Simulation summary

formula  symmetry  functional  result
C17H16ClN2O2P  P-1  r2SCAN+rVV10  distance to the convex hull 205 meV/atom; cohesion energy 5.03 eV/atom; crystallographic density Dx 1.45 g/cc
Sr2Ru2Ge2N  C2/m  r2SCAN  average interband dielectric loss factor ε″ over the 800–2500 nm band 21
Ba2Pd  Pnnm  r2SCAN  λ_dip (reflectance) 440 nm; reflectance at the dip minimum 27 %
Ra2BiAt  R-3m  r2SCAN+rVV10  average electron effective mass 0.15 m_e
Y3BiO3  C2/m  r2SCAN  calculated min. direct gap (incl. SOC) 0.95 eV
LiTlSe2  I-42d  r2SCAN+rVV10 shifted to the HSE06 gap  calculated energy difference ΔE (absorption onset minus band gap) 0.03 eV; photon energy at which the direct absorption coefficient reaches 10 μm⁻¹ 2.37 eV; direct contribution to the absorption coefficient at 589 nm 6.7 per μm; ideal solar conversion efficiency of a 0.5 micron thick PV cell without phonon-assisted absorption 28.2 %
Mn3CoAsP3  Pm  r2SCAN  per-atom electron population of the occupied Mn(3d) states 5.9; DOS-weighted average of E − EF over occupied Mn 3d states -2.67 eV; per-atom electron population of the occupied Co(3d) states 8.0; DOS-weighted average of E − EF over occupied Co 3d states -2.30 eV; per-atom electron population of the occupied As(4s) states 1.6; DOS-weighted average of E − EF over occupied As 4s states -12.04 eV
C20H26O16Zn2  P-1  r2SCAN+rVV10  elastic tensor component C11 26.7 GPa; elastic tensor component C12 24.9 GPa; elastic tensor component C13 13.8 GPa; elastic tensor component C22 78.1 GPa; elastic tensor component C23 36.5 GPa; elastic tensor component C33 82.7 GPa
C11H13N3O9Zn  P-1  r2SCAN+rVV10 shifted to the HSE06 gap  photon energy at which the direct absorption coefficient reaches 1 μm⁻¹ 4.74 eV; calculated energy difference ΔE (absorption onset minus band gap) 0.11 eV; photon energy at which the direct absorption coefficient reaches 10 μm⁻¹ 4.96 eV; direct contribution to the absorption coefficient at 589 nm 0.00 per μm; ideal solar conversion efficiency of a 0.5 micron thick PV cell without phonon-assisted absorption 0.0 %
Fe5Co6Ga  Immm  r2SCAN  worst-axis ρ0λ 15.3 ×10⁻¹⁶ Ω m²; transport spin polarization 96 %
K2AgIrBr6  R-3  r2SCAN+rVV10 shifted to the HSE06 gap  static refractive index n(0) 2.18; high-frequency dielectric constant ε∞ 4.74; refractive index n (λ = 589 nm) 2.36; Δn(λ → ∞) 0.013; birefringence at a wavelength of 589 nm 0.004; photon energy at which the direct absorption coefficient reaches 1 μm⁻¹ 2.45 eV
ZrCuIn  P-62m  r2SCAN  shortest Cu–In bond length 2.61 Å; shortest Zr–Cu bond length 2.86 Å
CaYbAsBr  R3m  HSE06  calculated bandgap energy 1.36 eV
Zr4CoN2  Cmcm  r2SCAN  average Bader volume of Zr 14.3 Å³; average Bader volume of Co 22.2 Å³; average Bader volume of N 12.8 Å³
RbAgPu2Br8  P2/m  r2SCAN+rVV10  distance to the convex hull 85 meV/atom; cohesion energy 3.57 eV/atom; crystallographic density Dx 5.21 g/cc; formation energy with SOC -1.610 eV/atom
HfMn10Si2  Cmcm  r2SCAN  per-atom electron population of the occupied Hf(5d) states 3.2; DOS-weighted average of E − EF over occupied Hf 5d states -2.29 eV; per-atom electron population of the occupied Mn(3d) states 5.7; DOS-weighted average of E − EF over occupied Mn 3d states -2.83 eV; per-atom electron population of the occupied Si(3p) states 3.4; DOS-weighted average of E − EF over occupied Si 3p states -4.22 eV